First-principles data

formula & system & theory & mean Ni–H bond distance across the interface between added atoms and substrate [Å] \\
\hline
NiAl(110) surface (CsCl prototype) with one hydrogen adatom per simulation cell & A = 93 Å² per surface cell & r2SCAN meta-GGA & 1.68 \\